When La2Rh4Sb3 [Cmce] is calculated with r2SCAN meta-GGA, the average La Bader charge is 1.48 e, the average Rh Bader charge is -0.74 e and the average Sb Bader charge is 0.00 e.

When C6H15BrN2O4 [P21] is calculated with r2SCAN+rVV10, the average C Bader charge is 0.67 e, the average H Bader charge is 0.27 e, the average O Bader charge is -1.27 e, the average N Bader charge is -1.13 e and the average Br Bader charge is -0.72 e.